Simulation summary

According to r2SCAN+rVV10, orthorhombic Ag1 Ba1 Nd1 S3 [Cmcm, orthorhombic] has a principal component of the electric field gradient at the silver site of 2.90 ×10²¹ V/m², a η_Q(Ag) of 0.90, a principal component of the electric field gradient at the barium site of -1.72 ×10²¹ V/m², a η_Q(Ba) of 0.58, a Ba quadrupolar coupling constant C_Q (absolute value) of 9.82 MHz and a highest nuclear quadrupole resonance frequency of barium of 5.18 MHz.